Calculated properties

In4Bi3Se (I-42m) by PBEsol -> E_f -0.02 eV/atom